Q: What does PBEsol give for Zr3NiIrPdAl3 in P-6?
A: The electronic DOS in a window of about ±0.4 eV centered on the Fermi energy is 0.480 states/eV per atom and the energy of mixing ΔE_mix (reference states: Zr3Ir2PdAl3 and Zr3Ni2PdAl3, both in space group P-62m) is -5.619 meV atom⁻¹.

Q: What does HSE06 give for the In_Pb defect in Ca5Pb3 in P63/mcm (1 in every 12 substituted) (remark: doubtful)?
A: The energy of substitution is 0.31 eV.

Q: What does PBEsol give for Al substituting for Sn (5-fold site) in Ba2Ag4InSn3 in C222 (1 in 9)?
A: The energy of substitution is 0.50 eV.

Task: estimate the PBEsol result for a neutral O vacancy (4-fold site) in Cs2U2O7 in C2/m (33-atom cell, from the pure elements).
Answer: E_form 4.22 eV

Task: estimate the HISS result for a freestanding sheet of MgV2O2F8 in C2/m (3-layer-thick film).
Answer: computed band gap 6.42 eV

Q: What does HSE06 give for Br substituting for Te (site 2 of 2) in WMoS2Te2 in P-3m1 (25% Br)?
A: The computed occupied-unoccupied gap is 0.000 eV.

Task: estimate the SevenNet-0 (machine-learned potential) result for Sc3IrO in R-3c.
Answer: incompressibility 105 GPa

Experiment gives NiS2 (Pa-3) a band gap of 0.27 eV.
Q: What does HSE06 give for NiS2 (nickel disulfide) in Pnnm?
A: The computed band gap is 0.00 eV.